First-principles data

Task: estimate the a dielectric-dependent hybrid with spin–orbit coupling result for PbSnO3/LaScO3 on PbSnO3(001) (remark: this method failed a lab check: barrier for electrons).
Answer: CBO (LaScO3 − PbSnO3) 2.48 eV

Task: estimate the HSE06 with spin–orbit coupling result for the InxAl1−xSb (x = 0.8125)/InxAl1−xSb (x = 0.625) interface, pseudomorphic on In0.625Al0.375Sb(110).
Answer: CBO (In0.625Al0.375Sb − In0.8125Al0.1875Sb) 0.155 eV, VBO (In0.8125Al0.1875Sb − In0.625Al0.375Sb) 0.136 eV, calculated Eg(In0.8125Al0.1875Sb) 0.463 eV and calculated Eg(In0.625Al0.375Sb) 0.753 eV

Task: estimate the HSE06 with spin–orbit coupling result for the InxGa1−xN (x = 0.3125)/In0.3125Al0.375Ga0.3125N interface, pseudomorphic on Mg0.3125Zn0.6875O(0001).
Answer: CBO (In0.3125Al0.375Ga0.3125N − In0.3125Ga0.6875N) 0.442 eV, calculated Eg(In0.3125Ga0.6875N) 1.98 eV and calculated Eg(In0.3125Al0.375Ga0.3125N) 2.69 eV

Task: estimate the HSE06 with spin–orbit coupling result for In0.125Ga0.875As/GaAs0.5625P0.4375 on GaAs(001).
Answer: CBO (GaAs0.5625P0.4375 − In0.125Ga0.875As) 0.397 eV, VBO (In0.125Ga0.875As − GaAs0.5625P0.4375) 0.186 eV, calculated Eg(In0.125Ga0.875As) 1.09 eV and calculated Eg(GaAs0.5625P0.4375) 1.67 eV

Q: What does HSE06 with spin–orbit coupling give for In0.125Al0.625Ga0.25As0.3125Sb0.6875/Al0.8125Ga0.1875Sb on GaSb(001)?
A: The CBO (Al0.8125Ga0.1875Sb − In0.125Al0.625Ga0.25As0.3125Sb0.6875) is 0.159 eV, the VBO (In0.125Al0.625Ga0.25As0.3125Sb0.6875 − Al0.8125Ga0.1875Sb) is -0.0339 eV, the calculated Eg(In0.125Al0.625Ga0.25As0.3125Sb0.6875) is 1.25 eV and the calculated Eg(Al0.8125Ga0.1875Sb) is 1.37 eV.

Task: estimate the HSE06 with spin–orbit coupling result for the InAs1−xSbx (x = 0.3125)/In0.75Ga0.25As0.5625Sb0.4375 interface, pseudomorphic on InAs0.6875Sb0.3125(110) (remark: a layer has next to no gap).
Answer: CBO (In0.75Ga0.25As0.5625Sb0.4375 − InAs0.6875Sb0.3125) 0.113 eV, VBO (InAs0.6875Sb0.3125 − In0.75Ga0.25As0.5625Sb0.4375) -0.0766 eV, calculated Eg(InAs0.6875Sb0.3125) 0.000237 eV and calculated Eg(In0.75Ga0.25As0.5625Sb0.4375) 0.0366 eV

Q: What does HSE06 with spin–orbit coupling give for the Si0.5Ge0.40625Sn0.09375/Si1−xGex (x = 0.5) interface, pseudomorphic on Si0.5Ge0.40625Sn0.09375(110)?
A: The CBO (Si0.5Ge0.5 − Si0.5Ge0.40625Sn0.09375) is 0.00605 eV, the VBO (Si0.5Ge0.40625Sn0.09375 − Si0.5Ge0.5) is 0.0718 eV, the calculated Eg(Si0.5Ge0.40625Sn0.09375) is 0.851 eV and the calculated Eg(Si0.5Ge0.5) is 0.928 eV.

Q: What does HSE06 with spin–orbit coupling give for the AlAs1−xPx (x = 0.625)/AlAs1−xPx (x = 0.0625) interface, pseudomorphic on GaAs(001)?
A: The CBO (AlAs0.9375P0.0625 − AlAs0.375P0.625) is 0.264 eV, the VBO (AlAs0.375P0.625 − AlAs0.9375P0.0625) is -0.173 eV, the calculated Eg(AlAs0.375P0.625) is 1.90 eV and the calculated Eg(AlAs0.9375P0.0625) is 1.99 eV.

Q: What does HSE06 with spin–orbit coupling give for the GaSb/CdxMg1−xSe (x = 0.625) interface, pseudomorphic on GaSb(110) (remark: this method failed a lab check: barrier for electrons)?
A: The CBO (Cd0.625Mg0.375Se − GaSb) is -0.409 eV.

Q: What does HSE06 with spin–orbit coupling give for the Al0.25Ga0.75As0.625P0.375/AlxGa1−xP (x = 0.375) interface, pseudomorphic on Al0.375Ga0.625P(001)?
A: The CBO (Al0.375Ga0.625P − Al0.25Ga0.75As0.625P0.375) is -0.0958 eV, the VBO (Al0.25Ga0.75As0.625P0.375 − Al0.375Ga0.625P) is 0.556 eV, the calculated Eg(Al0.25Ga0.75As0.625P0.375) is 1.78 eV and the calculated Eg(Al0.375Ga0.625P) is 2.24 eV.

Q: What does HSE06 with spin–orbit coupling give for the HgxMg1−xS (x = 0.125)/HgxZn1−xSe (x = 0.0625) interface, pseudomorphic on GaAs(001)?
A: The CBO (Hg0.0625Zn0.9375Se − Hg0.125Mg0.875S) is -0.123 eV, the VBO (Hg0.125Mg0.875S − Hg0.0625Zn0.9375Se) is -1.22 eV, the calculated Eg(Hg0.125Mg0.875S) is 3.42 eV and the calculated Eg(Hg0.0625Zn0.9375Se) is 2.07 eV.

Task: estimate the HSE06 with spin–orbit coupling result for the In0.1875Ga0.8125As0.75P0.25/In0.125Al0.875As0.125P0.875 interface, pseudomorphic on GaAs(001).
Answer: CBO (In0.125Al0.875As0.125P0.875 − In0.1875Ga0.8125As0.75P0.25) -0.0985 eV, VBO (In0.1875Ga0.8125As0.75P0.25 − In0.125Al0.875As0.125P0.875) 0.718 eV, calculated Eg(In0.1875Ga0.8125As0.75P0.25) 1.31 eV and calculated Eg(In0.125Al0.875As0.125P0.875) 1.93 eV

Task: estimate the HSE06 with spin–orbit coupling result for the Ge/ZnxCd1−xS (x = 0.4375) interface, pseudomorphic on Ge(110) (remark: this method failed a lab check: barrier for electrons).
Answer: CBO (Zn0.4375Cd0.5625S − Ge) -0.266 eV

Q: What does HSE06 with spin–orbit coupling give for Ge0.875Sn0.125/Si0.875Ge0.03125Sn0.09375 on Ge0.9Sn0.1(001)?
A: The CBO (Si0.875Ge0.03125Sn0.09375 − Ge0.875Sn0.125) is -0.399 eV, the VBO (Ge0.875Sn0.125 − Si0.875Ge0.03125Sn0.09375) is 0.448 eV, the calculated Eg(Ge0.875Sn0.125) is 0.280 eV and the calculated Eg(Si0.875Ge0.03125Sn0.09375) is 0.329 eV.

Q: What does a dielectric-dependent hybrid with spin–orbit coupling give for Ca0.5Pb0.5Zr0.5Hf0.5O3/LaAl0.5Sc0.5O3 on KTaO3(001) (remark: this method failed a lab check: barrier for electrons)?
A: The CBO (LaAl0.5Sc0.5O3 − Ca0.5Pb0.5Zr0.5Hf0.5O3) is 0.749 eV.

Task: estimate the a dielectric-dependent hybrid with spin–orbit coupling result for the SrxCa1−xSnO3 (x = 0.5)/LaAlxY1−xO3 (x = 0.75) interface, pseudomorphic on SrTiO3(001) (remark: this method failed a lab check: barrier for electrons).
Answer: CBO (LaAl0.75Y0.25O3 − Sr0.5Ca0.5SnO3) 2.09 eV

Q: What does HSE06 with spin–orbit coupling give for the ZnxCd1−xSe (x = 0.375)/Zn0.375Cd0.3125Mg0.3125Se interface, pseudomorphic on InP(001)?
A: The CBO (Zn0.375Cd0.3125Mg0.3125Se − Zn0.375Cd0.625Se) is 0.396 eV, the VBO (Zn0.375Cd0.625Se − Zn0.375Cd0.3125Mg0.3125Se) is 0.262 eV, the calculated Eg(Zn0.375Cd0.625Se) is 1.62 eV and the calculated Eg(Zn0.375Cd0.3125Mg0.3125Se) is 2.28 eV.

Task: estimate the HSE06 with spin–orbit coupling result for In0.5Ga0.5As/In0.875Al0.125As0.375P0.625 on InAs0.5P0.5(001).
Answer: CBO (In0.875Al0.125As0.375P0.625 − In0.5Ga0.5As) 0.314 eV, VBO (In0.5Ga0.5As − In0.875Al0.125As0.375P0.625) 0.326 eV, calculated Eg(In0.5Ga0.5As) 0.448 eV and calculated Eg(In0.875Al0.125As0.375P0.625) 1.09 eV

Task: estimate the HSE06 with spin–orbit coupling result for the CdS1−xSex (x = 0.6875)/CdSe interface, pseudomorphic on GaSb(001).
Answer: CBO (CdSe − CdS0.3125Se0.6875) -0.0300 eV, VBO (CdS0.3125Se0.6875 − CdSe) -0.0893 eV, calculated Eg(CdS0.3125Se0.6875) 1.51 eV and calculated Eg(CdSe) 1.39 eV

Task: estimate the HSE06 with spin–orbit coupling result for the InxGa1−xAs (x = 0.9375)/InP1−xSbx (x = 0.1875) interface, pseudomorphic on InAs(001).
Answer: CBO (InP0.8125Sb0.1875 − In0.9375Ga0.0625As) 0.399 eV, VBO (In0.9375Ga0.0625As − InP0.8125Sb0.1875) 0.0200 eV, calculated Eg(In0.9375Ga0.0625As) 0.277 eV and calculated Eg(InP0.8125Sb0.1875) 0.696 eV

Q: What does HSE06 with spin–orbit coupling give for the GaAs/AlP interface, pseudomorphic on AlP(110)?
A: The CBO (AlP − GaAs) is -0.366 eV, the VBO (GaAs − AlP) is 1.38 eV, the calculated Eg(GaAs) is 1.24 eV and the calculated Eg(AlP) is 2.25 eV.

Task: estimate the HSE06 with spin–orbit coupling result for the Si/Si1−xGex (x = 0.5625) interface, pseudomorphic on Si0.25Ge0.75(001).
Answer: CBO (Si0.4375Ge0.5625 − Si) 0.501 eV, VBO (Si − Si0.4375Ge0.5625) -0.274 eV, calculated Eg(Si) 0.627 eV and calculated Eg(Si0.4375Ge0.5625) 0.855 eV

Q: What does HSE06 with spin–orbit coupling give for the InxGa1−xSb (x = 0.0625)/AlxGa1−xSb (x = 0.0625) interface, pseudomorphic on In0.1875Ga0.8125Sb(001)?
A: The CBO (Al0.0625Ga0.9375Sb − In0.0625Ga0.9375Sb) is 0.0763 eV, the VBO (In0.0625Ga0.9375Sb − Al0.0625Ga0.9375Sb) is 0.0260 eV, the calculated Eg(In0.0625Ga0.9375Sb) is 0.375 eV and the calculated Eg(Al0.0625Ga0.9375Sb) is 0.477 eV.

Q: What does HSE06 with spin–orbit coupling give for the InxGa1−xP (x = 0.5)/In0.5Al0.5As0.4375P0.5625 interface, pseudomorphic on GaAs(001)?
A: The CBO (In0.5Al0.5As0.4375P0.5625 − In0.5Ga0.5P) is 0.0759 eV, the VBO (In0.5Ga0.5P − In0.5Al0.5As0.4375P0.5625) is -0.0538 eV, the calculated Eg(In0.5Ga0.5P) is 1.94 eV and the calculated Eg(In0.5Al0.5As0.4375P0.5625) is 1.96 eV.

Q: What does a dielectric-dependent hybrid with spin–orbit coupling give for the SrSnO3/BiAlxSc1−xO3 (x = 0.25) interface, pseudomorphic on AgNbO3(001) (remark: this method failed a lab check: barrier for electrons)?
A: The CBO (BiAl0.25Sc0.75O3 − SrSnO3) is 0.474 eV.

Task: estimate the HSE06 with spin–orbit coupling result for the In0.375Al0.1875Ga0.4375As/In0.6875Ga0.3125As0.5P0.5 interface, pseudomorphic on InP(001).
Answer: CBO (In0.6875Ga0.3125As0.5P0.5 − In0.375Al0.1875Ga0.4375As) -0.102 eV, VBO (In0.375Al0.1875Ga0.4375As − In0.6875Ga0.3125As0.5P0.5) 0.122 eV, calculated Eg(In0.375Al0.1875Ga0.4375As) 0.926 eV and calculated Eg(In0.6875Ga0.3125As0.5P0.5) 0.945 eV

Q: What does a dielectric-dependent hybrid with spin–orbit coupling give for BaSn0.25Ti0.75O3/K0.5Na0.5TaO3 on K0.5Na0.5TaO3(001) (remark: this method failed a lab check: barrier for electrons)?
A: The CBO (K0.5Na0.5TaO3 − BaSn0.25Ti0.75O3) is 0.280 eV.

Q: What does HSE06 with spin–orbit coupling give for the In0.375Al0.625As0.375P0.625/AlAs1−xPx (x = 0.5) interface, pseudomorphic on GaAs(110)?
A: The CBO (AlAs0.5P0.5 − In0.375Al0.625As0.375P0.625) is -0.152 eV, the VBO (In0.375Al0.625As0.375P0.625 − AlAs0.5P0.5) is 0.172 eV, the calculated Eg(In0.375Al0.625As0.375P0.625) is 1.98 eV and the calculated Eg(AlAs0.5P0.5) is 2.00 eV.

Q: What does HSE06 with spin–orbit coupling give for Al0.1875Ga0.8125As/Al0.5625Ga0.4375As0.8125Sb0.1875 on GaAs(001)?
A: The CBO (Al0.5625Ga0.4375As0.8125Sb0.1875 − Al0.1875Ga0.8125As) is 0.129 eV, the VBO (Al0.1875Ga0.8125As − Al0.5625Ga0.4375As0.8125Sb0.1875) is -0.102 eV, the calculated Eg(Al0.1875Ga0.8125As) is 1.53 eV and the calculated Eg(Al0.5625Ga0.4375As0.8125Sb0.1875) is 1.56 eV.

Task: estimate the a dielectric-dependent hybrid with spin–orbit coupling result for the β-AlxIn1−xGaO3 (x = 0.75)/β-Al1.5In0.25Ga0.25O3 interface, pseudomorphic on β-Al0.75In0.25GaO3(010).
Answer: CBO (β-Al1.5In0.25Ga0.25O3 − β-Al0.75In0.25GaO3) 0.461 eV, calculated Eg(β-Al0.75In0.25GaO3) 5.55 eV and calculated Eg(β-Al1.5In0.25Ga0.25O3) 6.19 eV

Task: estimate the HSE06 with spin–orbit coupling result for the Si0.59375Ge0.3125Sn0.09375/Si1−xGex (x = 0.46875) interface, pseudomorphic on Si0.5Ge0.5(001).
Answer: CBO (Si0.53125Ge0.46875 − Si0.59375Ge0.3125Sn0.09375) 0.0154 eV, VBO (Si0.59375Ge0.3125Sn0.09375 − Si0.53125Ge0.46875) 0.132 eV, calculated Eg(Si0.59375Ge0.3125Sn0.09375) 0.808 eV and calculated Eg(Si0.53125Ge0.46875) 0.955 eV

Task: estimate the HSE06 with spin–orbit coupling result for the ZnxCd1−xSe (x = 0.5625)/ZnxCd1−xSe (x = 0.4375) interface, pseudomorphic on Zn0.625Cd0.375Se(001).
Answer: CBO (Zn0.4375Cd0.5625Se − Zn0.5625Cd0.4375Se) -0.115 eV, VBO (Zn0.5625Cd0.4375Se − Zn0.4375Cd0.5625Se) -0.0118 eV, calculated Eg(Zn0.5625Cd0.4375Se) 1.80 eV and calculated Eg(Zn0.4375Cd0.5625Se) 1.67 eV